compound; system; functional; remark; result
Si2H6 adsorbed on Si-terminated C54-TiSi2(111) precovered with 8.8 Br per nm²; 1.36 nm² cell; rev-vdW-DF2; "the surface itself rearranges; the layer has a lower arrangement that the search missed; may include a further rebuilding of the surface; the layer is metastable"; "longest Si–H bond in the adsorbed species 1.50 Å; Si–Si bond distance in the adsorbate 2.35 Å"
SiH2N(C(CH3)(NCH3))(CH3) adsorbed on Si-terminated IrSi(011) (axes b < a < c); -; rev-vdW-DF2; -; longest Si–H bond in the adsorbed species 1.74 Å
SiH3N(CH3)2 adsorption on Si-terminated MnP-type RhSi(011), axes ordered b < a < c; -; rev-vdW-DF2; some starts fell apart, so it may be short-lived; longest Si–H bond in the adsorbed species 1.79 Å